Calculated properties

Crystal & Symmetry & Method & Result \\
\hline
ScAuPd4 & F-43m & PET-OMat-S (machine-learned potential) & arithmetic mean of the Voigt and Reuss shear moduli 52.00 GPa; modulus of elasticity (Hill average) 138.7 GPa; elastic stiffness c11 194.5 GPa; elastic stiffness c12 111.8 GPa; elastic stiffness c44 60.59 GPa; Poisson's ratio (Hill) 0.334 \\
GaIn$_7$As$_5$Sb$_3$ & R3m & PET-MAD-S 1.6 (machine-learned potential) & arithmetic mean of the Voigt and Reuss shear moduli 23.87 GPa; modulus of elasticity (Hill average) 61.91 GPa; elastic stiffness c11 86.77 GPa; elastic stiffness c12 34.77 GPa; elastic stiffness c13 29.08 GPa; elastic stiffness c33 97.43 GPa \\
AlTi$_4$C$_2$Se & P$\bar{6}$m2 & PET-MAD-S 1.6 (machine-learned potential) & arithmetic mean of the Voigt and Reuss shear moduli 114.5 GPa; modulus of elasticity (Hill average) 268.9 GPa; elastic stiffness c11 279.2 GPa; elastic stiffness c12 60.92 GPa; elastic stiffness c13 73.92 GPa; elastic stiffness c33 265.0 GPa \\
Zn$_3$Cd$_2$S$_2$Se$_3$ & Imm2 & r2SCAN & arithmetic mean of the Voigt and Reuss shear moduli 23.25 GPa; modulus of elasticity (Hill average) 62.17 GPa; Poisson's ratio (Hill) 0.337; polycrystalline longitudinal sound velocity 4.319 km s⁻¹; transverse sound velocity v$_t$ of the polycrystalline aggregate 2.142 km s⁻¹ \\
MnTi$_6$Sb$_2$ & P$\bar{6}$2m & PET-OMat-S (machine-learned potential) & arithmetic mean of the Voigt and Reuss shear moduli 49.36 GPa; modulus of elasticity (Hill average) 129.7 GPa; Poisson's ratio (Hill) 0.314; polycrystalline longitudinal sound velocity 5.436 km s⁻¹; transverse sound velocity v$_t$ of the polycrystalline aggregate 2.830 km s⁻¹; Debye temperature derived from elastic moduli 362.9 K \\
Cu$_3$Na$_3$Sb$_2$Se$_2$S$_6$ & P1 & MACE-MPA-0 (machine-learned potential) & arithmetic mean of the Voigt and Reuss shear moduli 10.46 GPa; modulus of elasticity (Hill average) 28.66 GPa; Poisson's ratio (Hill) 0.369; polycrystalline longitudinal sound velocity 3.745 km s⁻¹; transverse sound velocity v$_t$ of the polycrystalline aggregate 1.705 km s⁻¹; Debye temperature derived from elastic moduli 196.7 K \\
Zn$_2$PdCa$_2$ & Immm & PET-OMat-S (machine-learned potential) & arithmetic mean of the Voigt and Reuss shear moduli 19.72 GPa; modulus of elasticity (Hill average) 52.15 GPa; Poisson's ratio (Hill) 0.322; polycrystalline longitudinal sound velocity 4.007 km s⁻¹; transverse sound velocity v$_t$ of the polycrystalline aggregate 2.054 km s⁻¹; Debye temperature derived from elastic moduli 242.5 K \\
Al$_2$AgLiSe$_4$ & I$\bar{4}$2m & PET-MAD-S 1.6 (machine-learned potential) & arithmetic mean of the Voigt and Reuss shear moduli 20.27 GPa; modulus of elasticity (Hill average) 53.26 GPa; elastic stiffness c11 65.92 GPa; elastic stiffness c12 45.28 GPa; elastic stiffness c13 35.06 GPa; elastic stiffness c33 67.80 GPa \\
Zn$_4$Cd$_2$SeTe$_5$ & P3m1 & PBEsol & arithmetic mean of the Voigt and Reuss shear moduli 19.89 GPa; modulus of elasticity (Hill average) 52.48 GPa; elastic stiffness c11 77.34 GPa; elastic stiffness c12 33.45 GPa; elastic stiffness c13 31.00 GPa \\
AuBiO2 & P21/m & r2SCAN+D3(BJ) & arithmetic mean of the Voigt and Reuss shear moduli 21.61 GPa; modulus of elasticity (Hill average) 58.78 GPa; Poisson's ratio (Hill) 0.360 \\
silver orthothiophosphate & I$\bar{4}$2m & PET-OMat-S (machine-learned potential) & arithmetic mean of the Voigt and Reuss shear moduli 14.58 GPa; modulus of elasticity (Hill average) 40.03 GPa; elastic stiffness c11 68.14 GPa; elastic stiffness c12 46.82 GPa; elastic stiffness c13 44.68 GPa; elastic stiffness c33 65.11 GPa \\
RhV$_3$Ta$_2$ & R$\bar{3}$m & SevenNet-0 (machine-learned potential) & arithmetic mean of the Voigt and Reuss shear moduli 40.92 GPa; modulus of elasticity (Hill average) 115.5 GPa; elastic stiffness c11 264.7 GPa; elastic stiffness c12 188.4 GPa; elastic stiffness c13 181.4 GPa; elastic stiffness c33 327.7 GPa \\
Fe3CoPd4 & P4/mmm & SevenNet-l3i5 (machine-learned potential) & arithmetic mean of the Voigt and Reuss shear moduli 77.12 GPa; modulus of elasticity (Hill average) 204.1 GPa; elastic stiffness c11 315.5 GPa; elastic stiffness c12 78.56 GPa; elastic stiffness c13 158.9 GPa; elastic stiffness c33 335.6 GPa \\
SnIn$_4$Sb$_2$Se & I$\bar{4}$2m & PBEsol & arithmetic mean of the Voigt and Reuss shear moduli 18.76 GPa; modulus of elasticity (Hill average) 48.66 GPa; elastic stiffness c11 55.89 GPa; elastic stiffness c12 32.58 GPa; elastic stiffness c13 31.55 GPa; elastic stiffness c33 56.74 GPa \\
Ni$_2$Cu$_2$RhTi & Imm2 & PET-OMat-S (machine-learned potential) & arithmetic mean of the Voigt and Reuss shear moduli 78.96 GPa; modulus of elasticity (Hill average) 207.3 GPa; Poisson's ratio (Hill) 0.313; polycrystalline longitudinal sound velocity 5.737 km s⁻¹; transverse sound velocity v$_t$ of the polycrystalline aggregate 2.993 km s⁻¹; Debye temperature derived from elastic moduli 430.6 K \\
Ni$_7$PtCoFe$_3$ & Pmm2 & PET-OMat-S (machine-learned potential) & arithmetic mean of the Voigt and Reuss shear moduli 95.60 GPa; modulus of elasticity (Hill average) 227.1 GPa; Poisson's ratio (Hill) 0.188; polycrystalline longitudinal sound velocity 4.978 km s⁻¹; transverse sound velocity v$_t$ of the polycrystalline aggregate 3.087 km s⁻¹; Debye temperature derived from elastic moduli 449.1 K \\
Sn$_2$CdMgCs$_4$ & Cm & PET-OMAD-S (machine-learned potential) & arithmetic mean of the Voigt and Reuss shear moduli 4.98 GPa; modulus of elasticity (Hill average) 13.00 GPa; highest Γ-point phonon frequency of the simulation cell 300.3 cm^-1; relative energy taking the C2/m atomic ordering with 100% unlike-species pairs as zero 0.823 meV per atom; Poisson's ratio (Hill) 0.305; polycrystalline longitudinal sound velocity 2.041 km s⁻¹ \\
TiMnRhGe & F-43m & BLYP & arithmetic mean of the Voigt and Reuss shear moduli 65.09 GPa; modulus of elasticity (Hill average) 172.0 GPa; elastic stiffness c11 269.7 GPa; elastic stiffness c12 105.9 GPa; elastic stiffness c44 55.78 GPa; Poisson's ratio (Hill) 0.321 \\
Ni₂P₂U & P4/nmm & PBEsol & arithmetic mean of the Voigt and Reuss shear moduli 53.42 GPa; modulus of elasticity (Hill average) 146.3 GPa; elastic stiffness c11 251.6 GPa; elastic stiffness c12 159.2 GPa; elastic stiffness c13 146.0 GPa; elastic stiffness c33 277.9 GPa \\
SnPb$_3$Se$_3$Te & Amm2 & GFN1-xTB (tight binding) & arithmetic mean of the Voigt and Reuss shear moduli 44.59 GPa; modulus of elasticity (Hill average) 114.6 GPa; Poisson's ratio (Hill) 0.285; polycrystalline longitudinal sound velocity 4.090 km s⁻¹; transverse sound velocity v$_t$ of the polycrystalline aggregate 2.244 km s⁻¹; Debye temperature derived from elastic moduli 251.7 K \\
ZrGe3 & Cmcm & r2SCAN & arithmetic mean of the Voigt and Reuss shear moduli 69.00 GPa; modulus of elasticity (Hill average) 170.4 GPa; Poisson's ratio (Hill) 0.235; polycrystalline longitudinal sound velocity 5.335 km s⁻¹; transverse sound velocity v$_t$ of the polycrystalline aggregate 3.141 km s⁻¹; Debye temperature derived from elastic moduli 392.9 K \\
ScYN$_2$ & C2/m & PET-MAD-S 1.6 (machine-learned potential) & arithmetic mean of the Voigt and Reuss shear moduli 132.9 GPa; modulus of elasticity (Hill average) 312.9 GPa; highest Γ-point phonon frequency of the simulation cell 611.4 cm^-1; E − E(C2 ordering) -0.931 meV per atom; Poisson's ratio (Hill) 0.177; polycrystalline longitudinal sound velocity 8.114 km s⁻¹ \\
Zn$_3$La$_2$Mg & P4/mmm & SevenNet-0 (machine-learned potential) & arithmetic mean of the Voigt and Reuss shear moduli 12.89 GPa; modulus of elasticity (Hill average) 34.96 GPa; elastic stiffness c11 48.10 GPa; elastic stiffness c12 34.53 GPa; elastic stiffness c13 33.98 GPa; elastic stiffness c33 64.92 GPa \\
CdZn3O4 & R-3m & PBEsol & arithmetic mean of the Voigt and Reuss shear moduli 60.22 GPa; modulus of elasticity (Hill average) 162.1 GPa; elastic stiffness c11 254.9 GPa; elastic stiffness c12 138.2 GPa; elastic stiffness c13 127.0 GPa \\